Cl3Gd2H2I (P3m1) | r²SCAN+rVV10 | electron DOS effective mass: 19 m0 | effective DOS N_c (T = 300 K): 2.1e+21 cm^-3 | energy distance to the next-lowest conduction band with the same spin orientation: 0.00 eV | effective mass (holes): 1.7 m0 | DOS effective mass m*_DOS (holes): 3.6 m0 | VB effective density of states at room temperature: 1.7e+20 cm^-3
CeCuF8Na2 (P-1) | r2SCAN | electron DOS effective mass: 17 m0 | effective DOS N_c (T = 300 K): 1.7e+21 cm^-3 | energy distance to the next-lowest conduction band with the same spin orientation: 0.03 eV | energy of the opposite-spin conduction band minimum above the CBM: 0.03 eV | effective mass (holes): 6.3 m0 | DOS effective mass m*_DOS (holes): 8.2 m0